| formula | space group | case | functional | remark | result |
|---|---|---|---|---|---|
| 3C-carborundum | #216 | Cr_Si, charge state +2, free-carrier scattering neglected, defect concentration 1 × 10²⁰ cm⁻³, T = 300 K, RTA | HSE06 (partly with r2SCAN force constants) + T-matrix and Boltzmann transport | the same calculation in r2SCAN missed its lab check on dopants that give free carriers; the defect's scattering is probably a little low; may not be converged in the phonon mesh; from a small supercell, whose images affect the defect strongly | phonon frequency (below which 50% of the heat is carried) 3.4 THz; phonon mean free path (below which 50% of the heat is carried) 990 nm |
| Al5W | P6322 | W on Al's site paired with one Al vacancy | DFT (r2SCAN) | this method missed its lab check on diffusion in compounds | effective formation energy (stoichiometric crystal at 300 °C) 3.01 eV |
| Ir(111) (clean surface) | - | Se atom (bonded to 3 Ir of the surface) of reacted H2Se (split into Se (on Ir) and 2 × H (on Ir)), adsorption density 0.98 nm⁻² | PBEsol ΔSCF on r2SCAN+rVV10 geometries | its lab check passed, but had no case like this; its calibration, in a metal, may not carry over; other products may be lower | core-level Se 3d5/2 binding energy (from the Fermi level, calibrated to one measured line) 54.31 eV |
| Ru(0001) (clean surface) | - | Al atom (bonded to O and 2 C, and to 3 Ru of the surface) of intact adsorbed AlMe2(OiPr), adsorption density 0.99 nm⁻² | PBEsol ΔSCF on r2SCAN+rVV10 geometries | not checked against measurements; at best metastable, as a reacted form is lower | core-level Al 2p3/2 binding-energy shift (relative to Al bonded to O and 2 C in gaseous AlMe2(OiPr), after adding the adsorbate-free surface's work function) -1.43 eV |
| rhombohedral antimony tritelluride | #166 | Sn_Te, at the 6c position, 3 × Sb at ⟨d⟩ = 3.00 Å, under the growth limit most favourable to the dopant (Δμ_Sn = -0.34 eV, Δμ_Te = -0.22 eV, zero = pure element) | r2SCAN+rVV10 with HSE06 band edges | an unsure finite-size correction; a lower state may be missing; not checked against measurements | formation energy with Fermi level at valence band top (charge -2) 1.14 eV; formation energy with Fermi level in mid gap 0.71 eV |
| Si2H6* → 2 SiH3* on F-precovered Mo(110) (10.7 F/nm²) | - | simulation cell of 1.12 nm² in the surface plane | rev-vdW-DF2 | this method missed its lab check on clean surfaces' barriers; the layer rearranges into a higher form than its reference, and a lower one may exist; an adsorbed state may be short-lived; it may split as it lands; the layer has a lower arrangement that the search missed; only an estimate, as no saddle converged; further bonds break past the saddle | activation barrier from the adsorbed reactant 0.24 eV |
| monoclinic hafnium dioxide | #14 | B_i, charge -2, spin 1/2, about C1 symmetry, nucleus: O with 1 B at 1.48 Å and 3 Hf at 2.08 to 2.24 Å, 1.48 Å from the atom with the most spin | r2SCAN on HSE06 geometries | this charge is never the stable one; in a test radical the isotropic part was over 25% off the all-electron value | isotropic ¹⁷O hyperfine coupling a -21.5 MHz; axial ¹⁷O hyperfine coupling b (A∥ = a + 2b) -13.0 MHz |
| the gas-phase dissociation InMe(NMe2) → InMe + NMe2 | - | - | PBE0-D3(BJ)//ωB97X-D3(BJ) | not checked against measurements | bond dissociation energy at 0 K 1.02 eV |
| H_i near the Si3N4/Al0.25Ga0.75N interfaces (polar faces of Al0.25Ga0.75N) | - | a-Si3N4 on N-face Al0.25Ga0.75N(000-1), interface 2, 5.4 Å into the Si3N4, q = +1: bonded to 1 N, q = -1: bonded to 1 Si | hybrid DFT (HSE06) | one site in one model; one charge is only metastable; includes a wider rearrangement of the stack; not converged with the cell's size; this method missed its lab check | transition level above valence band of Al0.25Ga0.75N (+1/0) 4.54 eV; transition level below conduction band of Al0.25Ga0.75N (+1/0) -0.82 eV; transition level above valence band of amorphous Si3N4 (+1/0) 3.84 eV; transition level below conduction band of amorphous Si3N4 (+1/0) 0.60 eV |
| Ag on Ti's site in amorphous Ti38B25N37 | - | mean over sites | DFT (r2SCAN) | not checked against measurements; a learned potential made the glass; only 1 site gave a value; sites were chosen for an easy hop of the host's atom | barrier to hop into a neighbouring Ti vacancy 0.24 eV; activation energy of the vacancy hop relative to Ti's own (barrier difference less binding) -0.86 eV |
| gas-phase reaction SnH2Br2⁻ → SnHBr2 + H⁻ | - | - | ωB97M-V//ωB97X-D3(BJ) | not checked against measurements | dissociation energy at 0 K 3.79 eV |
| the gas-phase dissociative electron attachment e⁻ + ReO2 → ReO + O⁻ | - | - | ωB97M-V//ωB97X-D3(BJ) | not checked against measurements; a ground state's spin is unsure; lacks the spin-orbit correction | thermochemical threshold energy at 0 K 5.16 eV |
| noncrystalline TiO2 having OH at an areal density of 4.1 per nm², plus the surface species produced by O-H* + Ru(PhEt)(Et-chd) → O-Ru(PhEt)(Et-chd·H)* | - | reaction Ru(PhEt)(Et-chd·H)* + H2 → RuH(PhEt)* + Et-chd·H2, 10 Pa gas pressure, 1.46 nm² cell | transition-state theory on HSE06-D3(BJ)//r2SCAN+rVV10 | not checked against measurements; a higher saddle may lie on the way; a lower path may exist; one patch of a glass that a learned potential made; the precursor's own reaction is doubtful; the saddle may be that of another motion; with estimated vibrations | log10 of the net rate per site in s⁻¹, ignoring competing reactions (150 °C) -11.0; log10 of the net rate per site in s⁻¹, ignoring competing reactions (250 °C) -8.2; log10 of the net rate per site in s⁻¹, ignoring competing reactions (350 °C) -6.2; log10 of the net rate per site in s⁻¹, ignoring competing reactions (450 °C) -4.8 |
| gas-phase dissociation SiH2(tBu)⁺ → SiH(tBu)⁺ + H | - | - | ωB97M-V//ωB97X-D3(BJ) | not checked against measurements | dissociation energy at 0 K 3.82 eV |
| gas-phase DEA pathway of MoF(OH) with MoF⁻ as the ionic fragment and OH as the neutral fragment | - | - | B2GP-PLYP-D3(BJ)//ωB97X-D3(BJ) | not checked against measurements; a ground state's spin is unsure | thermochemical threshold energy at 0 K 3.45 eV |
| [Ni(H2O)6]²⁺(aq) + C5H5N(aq) ⇌ [Ni(C5H5N)(H2O)5]²⁺(aq) + H2O | - | ligand, in any protonation state: pyridine | ωB97M-V/SMD//B3LYP-D4 with no outer waters | this method missed its lab check; the method's mean absolute error on like measurements is 8.1 log units | log10 of the binding constant at 25 °C 3.3; standard Gibbs energy of reaction at 25 °C -18.8 kJ/mol |
| an adlayer of Al(CH3) on Al-terminated γ-TiAl(110) | - | 1.37 nm² cell | rev-vdW-DF2 | not checked against measurements; at best metastable in rev-vdW-DF2 | mean formation energy per adsorbate (10.2 per nm², against Al(s), CH4(g) and H2(g)) 0.31 eV; mean formation energy per adsorbate (11.0 per nm², against Al(s), CH4(g) and H2(g)) 0.47 eV |
| Co (cobalt metal) | #225 | interstitial carbon (C_i) diffusion, FM | PBEsol on rescaled RPBE geometries | the same calculation in RPBE missed its lab check on diffusivities | migration barrier for diffusion in three dimensions (without zero-point energy) 2.00 eV; migration barrier for diffusion in three dimensions (with zero-point energy from RPBE) 1.97 eV |
| RuAl (ruthenium monoaluminide) | #221 | Al-site Co at the (110) generalized stacking fault, at the energy maximum along the [001] slip path, | DFT (r2SCAN) | this method probably overstates the magnetism | Bader charge of Co (on the site nearest the fault plane) 0.25 e; distance from Co to its nearest atom (on the site nearest the fault plane) 2.418 Å; Bader charge of Co (far from the fault) 0.33 e; distance from Co to its nearest atom (far from the fault) 2.55 Å |
| (0001) surface of GaN with three quarters of the outermost gallium atoms bonded to NH2 and the remainder to NH3 | - | band of the Ga-N stretch of NH2 bonded to Ga (mixed with the torsion of NH2 bonded to Ga; motion of the slab's own bonds; 10 modes per cell), lateral cell size 1.0 nm² | DFT-PBEsol | not checked against measurements; the slab has an unscreened polarization field | infrared intensity (per cell, field normal to the surface) 59 km/mol |
| ZnInGaO4 (IGZO) | #160 | As_Zn, ordered structure, +3 charge state, defect concentration 1×10²⁰ cm⁻³, electron-phonon scattering neglected | PBEsol (partly with r2SCAN force constants) + T-matrix and Boltzmann transport | the same calculation in r2SCAN missed its lab check on dopants that give free carriers; the defect's scattering is probably a little low; the real, disordered material conducts heat much less well | lattice thermal conductivity at 300 K (perpendicular to c) 18.1 W/(m K); lattice thermal conductivity at 300 K (along c) 13.7 W/(m K) |
| slab model of the tetragonal ZrO2 (001) surface (P42/nmc, free-standing, 6 cation layers) | - | surface cell repeated 2 by 1, nothing adsorbed, indexed using cell edges of 3.6, 3.6 and 5.2 Å | one-shot HSE06 on r2SCAN+rVV10 orbitals and geometries | this method missed its lab check; the k-mesh can miss a band edge | ionisation energy (from the bulk band edge, mean of both faces) 8.84 eV |
| the gas-phase dissociation Ni(PF3)4 → Ni(PF3)3 + PF3 | - | - | ωB97M-V//ωB97X-D3(BJ) | not checked against measurements | bond dissociation energy at 0 K 1.45 eV |
| Hf in place of one Si atom in the top plane of the Si-terminated tetragonal MoSi2(112) surface | - | - | BEEF-vdW on rescaled rev-vdW-DF2 geometries | the same calculation in rev-vdW-DF2 missed its lab check on pure metals | substitution energy (Hf taken from solid Hf, Si returned to solid Si) -0.05 eV; segregation energy (from the like site 4.4 Å deep, negative if this site is favored) -1.22 eV |
| solid Mo(C5H4tBu)2Cl2 | - | molecular crystal, space group P21 | r2SCAN-D4//rev-vdW-DF2 | the same calculation in rev-vdW-DF2 missed its lab check on differences between like compounds; melting and decomposition are ignored; this method overstates metal-organics' vapor pressures, on average over tenfold | log10 of the vapor pressure in Pa (25 °C) -7.6; log10 of the vapor pressure in Pa (225 °C) 2.2; log10 of the vapor pressure in Pa (275 °C) 3.5; log10 of the vapor pressure in Pa (325 °C) 4.6; sublimation temperature at a vapor pressure of 1 Torr 497 K |
| W(110) with 0.9×10¹⁴ cm⁻² Cl adsorbed on the terrace | - | etch step *WOCl2 + *Cl → WOCl3(g) (the W is an adatom, and takes Cl from the terrace), lateral cell area of 1.13 nm² | rev-vdW-DF2//r2SCAN+rVV10 | not checked against measurements; a higher saddle may lie on the way; the open-shell product is less sure | overall barrier (largest rise from any state to a later one, desorption included) 5.47 eV |
| Al(N(CH3)2)2F on Al/Ir-terminated IrAl(110) | - | - | rev-vdW-DF2 | - | zero-point energy change on adsorption 0.06 eV; net Bader charge on the adsorbate -0.24 e; work function change on adsorption (one adsorbate per 1.02 nm²) -0.59 eV; highest harmonic wavenumber of the adsorbate 2999 cm-1 |
| bare NiSi(010), in the setting Pnma, whose b is the shortest axis | - | surface Si atom (bonded to 4 Ni and Si, and to O of the adsorbate; 0.1 Å above the adsorbate-free surface's top heavy atom) beside reacted SOCl2 (split into OS (on Ni and Si) and 2 × Cl (on Si)), coverage 0.89 per nm² | r2SCAN+rVV10 | the thin slab distorts; the surface is metastable, as it has a lower form; other products may be lower | shortest bond length Si-Ni 2.27 Å; longest bond length Si-Ni 2.45 Å; bond length Si-Si 2.53 Å; bond length Si-O (to the adsorbate) 1.69 Å |
| polar orthorhombic (Pca21) HfO2 with Pb on 9.38% of the cation sites and compensating vacancies on 4.69% of the O sites | - | fully relaxed Hf29Pb3O61 supercell, one special quasi-random structure | DFT (r2SCAN) | not checked against measurements | Hill bulk modulus 160 GPa; Hill shear modulus 89 GPa |
| amorphous In-Zn oxide (In:Zn = 1:1) | - | O atom (neighbours Zn at 2.07 Å (which has 4 O), In at 2.13 Å (5 O), In at 2.14 Å (5 O), In at 2.14 Å (5 O); 2.26 Å from the defect) at an O vacancy (charge +2; the missing O was bonded to 4 In; nearest metals In at 2.3 Å, In at 2.3 Å, In at 2.3 Å, In at 2.5 Å and In at 3.3 Å), 1 eV broadening, energy scale calibrated to ZnO's measured peak | r2SCAN with half a core hole | such values missed their lab check; a learned potential made the glass; the structure isn't a minimum in HSE06; includes a lasting rearrangement of the glass | onset of the O K-edge absorption (where the cross-section reaches 0.25 Mb) 531.21 eV; centroid of the O K-edge absorption (over 528 to 548 eV) 538.46 eV; peak energy of the O K-edge absorption (1st of 2 peaks) 534.0 eV; peak energy of the O K-edge absorption (2nd of 2 peaks) 540.0 eV |
| bare Cu(111) | - | ordered monolayer of the sulfonic acid C18H38O3S (R-SO3H → RSO3* + ½ H2, R = octadecyl) | optB88-vdW on rev-vdW-DF2 geometries | not checked against measurements; a small difference, which magnifies errors | reaction energy per added molecule (on going from 3.64 to 4.55 per nm², negative if favourable) -3.7 eV; reaction energy per added molecule (on going from 4.55 to 5.21 per nm², negative if favourable) -2.7 eV |
| amorphous Al2O3 with 7.2 OH per 100 Å² of surface | - | reaction [C6H6N]* + Mo(C6H6)2 → [C6H6N]Mo(C6H6)* + C6H6 at a full inhibitor layer of aniline (bound by aniline + OH* → C6H6N* + H2O; 4.5 per nm²), less one molecule per cell,, 10 Pa gas pressure, 1.11 nm² cell | transition-state theory on rev-vdW-DF2//r2SCAN+rVV10 | not checked against measurements; a structure isn't fully relaxed; from a constrained structure, not a true saddle; one patch of a glass that a learned potential made; the slab has a lower form; the true top may be higher; with estimated vibrations | log10 of the net rate per site in s⁻¹, ignoring competing reactions (150 °C) -22.8; log10 of the net rate per site in s⁻¹, ignoring competing reactions (250 °C) -18.3; log10 of the net rate per site in s⁻¹, ignoring competing reactions (350 °C) -15.2 |